{"formula": "Ba6PdPt2", "sg": "P-31m", "xc": "r2SCAN+rVV10", "unscreened plasma energy of free electrons [eV]": 2.47, "least unscreened plasma energy over polarisations [eV]": 2.32, "lowest plasmon [eV]": 5.97, "plasmonic quality −ε1/ε2 at 633 nm": 0.21, "sunlight absorbed by an opaque piece [%]": 55, "daylight through a 10 nm film [%]": 51}